{"compound": "a-Si3N4 surface bearing 4.3 NH2 groups and 4.3 NH groups per nm²", "system": "reaction Mo(CO)6 → MoC6O6(NH2)* (in which the surface's Si-N bond parts, with what it took from the surface in brackets) at a full inhibitor layer of pivalic acid (bound by tBuCOOH + NH2* → C5H9O2* + NH3; 3.4 per nm²), less one molecule per cell,, supercell area 1.16 nm², p_gas = 10 Pa", "method": "transition-state theory on ωB97M-V//r²SCAN+rVV10", "remark": "not checked against measurements; its edge-sharing tetrahedra may be unusually reactive; one patch of a glass that a learned potential made; the slab has a lower form; with estimated vibrations", "log10 of the rate constant of the reaction from the adsorbed state in s⁻¹ (250 °C)": -12.3}
{"compound": "a-Ta2O5 (4.7 OH/nm²)", "system": "reaction [C5H7O2]* + Ru(EtCp)2 → EtCp* + [C5H7O2]Ru(EtCp)* (Ru(EtCp)2 = bis(ethylcyclopentadienyl)ruthenium) at a full inhibitor layer of acetylacetone (enol) (bound by Hacac + OH* → C5H7O2* + H2O; 3.1 per nm²), supercell area 1.27 nm², p_gas = 10 Pa", "method": "transition-state theory on HSE06-D3(BJ)//r²SCAN+rVV10", "remark": "not checked against measurements; a higher saddle may lie on the way; crowded by its periodic images; from a constrained structure, not a true saddle; one patch of a glass that a learned potential made; the constraint may raise the top; the slab has a lower form; with estimated vibrations", "log10 of the rate constant of the reaction from the adsorbed state in s⁻¹ (250 °C)": -32.3}
{"compound": "a-SiO2 (4.1 OH/nm²)", "system": "reaction O-H* + HfCl4 → O-HfCl3* + HCl at a full inhibitor layer of butyltrihydroxysilane (bound by Si(nBu)(OH)3 + H* → SiC4H11O2* + H2O; 2.8 per nm²), supercell area 1.45 nm², p_gas = 10 Pa", "method": "transition-state theory on HSE06-D3(BJ)//r²SCAN+rVV10", "remark": "not checked against measurements; one patch of a glass that a learned potential made; the slab has a lower form; with estimated vibrations", "log10 of the rate constant of the reaction from the adsorbed state in s⁻¹ (250 °C)": 1.1}
{"compound": "pristine Ru(0001)", "system": "reaction [CHO2]* + Ru(EtCp)2 → EtCp* + [CHO2]Ru(EtCp)* (Ru(EtCp)2 = bis(ethylcyclopentadienyl)ruthenium) at a full inhibitor layer of HCOOH (bound by HCOOH → CHO2* + ½ H2; 7.6 per nm²), supercell area 1.57 nm², p_gas = 10 Pa", "method": "transition-state theory on rev-vdW-DF2//r²SCAN+rVV10", "remark": "not checked against measurements; from a constrained structure, not a true saddle; its electronic state is in doubt; with estimated vibrations", "log10 of the rate constant of the reaction from the adsorbed state in s⁻¹ (250 °C)": -33.8}
{"compound": "amorphous Al2O3 with 7.2 OH per nm²", "system": "reaction MeSH → SMe* + H* (by S-H scission; MeSH = methanethiol), 1.11 nm² cell, gas at 10 Pa", "method": "transition-state theory on ωB97M-V//r²SCAN+rVV10", "remark": "r2SCAN+rVV10 missed its lab check on sticking probabilities; one patch of a glass that a learned potential made; the slab has a lower form; with estimated vibrations", "log10 of the rate constant of the reaction from the adsorbed state in s⁻¹ (250 °C)": 4.6}
{"compound": "bare W(110)", "system": "reaction HfCl4 → HfCl3* + Cl* at a full inhibitor layer of 1,2-ethanedithiol (bound by ethanedithiol → C2H4* + 2 S* + H2; 2.0 per nm²), 1.48 nm² cell, gas at 10 Pa", "method": "transition-state theory on rev-vdW-DF2//r²SCAN+rVV10", "remark": "not checked against measurements; an unconfirmed saddle; the inhibitors move aside, over an unknown barrier; with estimated vibrations", "log10 of the rate constant of the reaction from the adsorbed state in s⁻¹ (250 °C)": 11.2}
{"compound": "Cu native-oxide surrogate, Cu2O(100) with 5.6 bridging OH per square nanometer", "system": "reaction Hf(OiPr)4 → Hf(OiPr)3* + OiPr* (with further changes of bonds; Hf(OiPr)4 = tetraisopropoxohafnium), supercell area 1.43 nm², p_gas = 10 Pa", "method": "transition-state theory on HSE06-D3(BJ)//r²SCAN+rVV10", "remark": "r2SCAN+rVV10 missed its lab check on sticking probabilities; a lower path may exist; crowded by its periodic images; includes a rearrangement of the surface; with estimated vibrations", "log10 of the rate constant of the reaction from the adsorbed state in s⁻¹ (250 °C)": 7.1}
{"compound": "amorphous HfO2 with 6.7 OH per nm²", "system": "reaction Ru(tmm)(CO)3 → Ru(tmm)(CO)2* + CO (Ru(tmm)(CO)3 = tricarbonyl(trimethylenemethane)ruthenium) at a full inhibitor layer of acetylacetone (enol) (bound by Hacac + OH* → C5H7O2* + H2O; 3.3 per nm²), less one molecule per cell,, 1.19 nm² cell, gas at 10 Pa", "method": "transition-state theory on rev-vdW-DF2//r²SCAN+rVV10", "remark": "not checked against measurements; from a constrained structure, not a true saddle; one patch of a glass that a learned potential made; with estimated vibrations", "log10 of the rate constant of the reaction from the adsorbed state in s⁻¹ (250 °C)": -10.3}